Computed values

Crystal & Space group & Case & Method & Remark & Result \\
\hline
LaOBr & P4/nmm, no. 129 & - & r2SCAN+rVV10 & - & net magnetic moment 0.0 μB/atom \\
zinc-doped GaSb with a dopant concentration of 10^19.38 cm⁻³, annealed at 400 °C after growth at 400 °C, an anion share of 1 and a hydrogen partial pressure of 10^−1 bar & - & - & VASP (PBEsol with hybrid band edges) & in holes, at the solubility limit & log10 of the doping limit per cm³ 20.21 \\
UCoTe2 & P4/nmm, no. 129 & - & DFT (r2SCAN) & - & volume 23 Å³/atom \\
CuZn3Te4 & Pmn21 & (010) surface & DFT-PBE & - & surface energy 0.2 J/m2 \\
H3C–Si–Si(O)–Br surface dimer under +1.5% strain & - & - & DFT-PBE & - & strain and crowding energy 0.90 eV per dimer \\
Tl2Pd & P-3m1, no. 164 & - & DFT (r2SCAN) & - & net magnetic moment 0.0 μB/atom \\
SnS–SnSe alloy (50% SnSe) doped with K to 10^18.5 cm⁻³ and grown at 700 °C at anion share 0.9 & - & - & VASP (PBEsol) & - & log10 of the holes per cm³ 20.23; log10 of the compensating charge per cm³ 14.66; supersaturation -0.448 eV \\
AlTlSi2As4 & Ima2, no. 46 & - & HSE06+D3 & - & volume 26 Å³/atom \\